- PbTiO₃ in its perovskite form, epitaxial (110) film, misfit strain -2%, Pm symmetry: r2SCAN+rVV10 (remark: not checked against measurements) mean bond length of Pb 2.668 Å, shortest bond of Pb 2.486 Å, effective coordination number of Pb 9.1, largest displacement of Pb from its ideal site 0.40 Å, mean bond length of Ti 1.926 Å, shortest bond of Ti 1.789 Å